clean (100)-oriented TiN surface, reaction Mo(cht)(CO)3 → Mo(cht)(CO)2* + CO* (and then CO leaves to the gas; Mo(cht)(CO)3 = tricarbonyl(cycloheptatriene)molybdenum) at a full inhibitor layer of acetylacetone (enol) (bound by Hacac → C5H7O2* + ½ H2; 3.4 per nm²), less one molecule per cell,, 1.78 nm² cell / optB88-vdW//r2SCAN+rVV10 (remark: not checked against measurements; a spectator ligand has slipped on or left its metal) / E_TS − E(separated reactants) 0.51 eV / barrier height measured from the adsorbed state 1.19 eV / E_TS(inhibited) − E_TS(uninhibited), each at its best site 1.35 eV / ΔE_rxn (separated reactants → adsorbed products) -0.03 eV / energy of the separated products relative to the separated reactants 0.91 eV
amorphous SiO2 with 4.1 OH per nm², reaction O-[C3H9Si]* + SiH2I2 → O-SiH2I* + [C3H9Si]I at a full inhibitor layer of (dimethylamino)trimethylsilane (bound by SiMe3(NMe2) + H* → SiC3H9* + C2H7N; 2.8 per nm²), 1.45 nm² cell, gas at 10 Pa / transition-state theory on HSE06-D3(BJ)//r2SCAN+rVV10 (remark: not checked against measurements; one patch of a glass that a learned potential made; the slab has a lower form; with estimated vibrations) / common logarithm of the net per-site reaction rate in s⁻¹ at 250 °C, competition from other reactions ignored -18.6 / common logarithm of the net per-site reaction rate in s⁻¹ at 400 °C, competition from other reactions ignored -14.7 / common logarithm of the net per-site reaction rate in s⁻¹ at 550 °C, competition from other reactions ignored -12.2
amorphous HfO₂ with a surface F density of 6.7 nm⁻², reaction F* + MoOCl4 → Cl* + MoOFCl3, 1.19 nm² cell / rev-vdW-DF2//r2SCAN+rVV10 (remark: r2SCAN+rVV10 missed its lab check on barriers; one patch of a glass that a learned potential made; the slab has a lower form) / barrier height measured from the adsorbed state 1.05 eV / E_TS − E(separated reactants) -0.23 eV
clean ruthenium (0001) surface, HfCl4 adsorbed on a full inhibitor layer of (dimethylamino)dimethyl(3,3,3-trifluoropropyl)silane (bound by SiMe2(C2H4CF3)(NMe2) → SiC7H15NF3* + ½ H2; 1.9 per nm²), less one molecule per cell,, 1.57 nm² cell / rev-vdW-DF2//r2SCAN+rVV10 (remark: not checked against measurements) / non-dissociative adsorption energy (negative if bound) -2.68 eV
bare W(110), reaction C4H4N* + H2 → pyrrole + H* at a full inhibitor layer of pyrrole (bound by pyrrole → C4H4N* + ½ H2; 4.7 per nm²), 1.48 nm² cell / rev-vdW-DF2//r2SCAN+rVV10 (remark: r2SCAN+rVV10 missed its lab check on layers' densities and losses) / ΔE_rxn (separated reactants → adsorbed products) -1.13 eV / energy of the separated products relative to the separated reactants 0.09 eV / product desorption energy 1.22 eV